| crystal | symmetry | method | photon energy at which the absorption coefficient reaches 10 μm⁻¹ [eV] | R(589 nm) [%] | RI at 589 nm | k (589 nm) | RI at 193 nm | k (193 nm) |
|---|---|---|---|---|---|---|---|---|
| RbCuC2 | P4_2/mmc | mBJ | 2.896 | 11.43 | 2.022 | 0.000 | 1.477 | 0.380 |